{"compound": "chalcopyrite SnMgSb2", "system": "(110) slab, 4.6 Å film", "method": "DFT (r2SCAN)", "CBM depth below vacuum [eV]": 4.23}
{"compound": "MnAgO2", "space_group": "C2/m", "system": "(010) slab, 8.6 Å film", "method": "hybrid DFT (HSE06)", "remark": "not the ground state", "surface energy σ [J/m^2]": 1.04}